Simulation summary

GaB4N2P3 in R3m, No. 160 | HSE06 | computed VBM–CBM gap 0.00 eV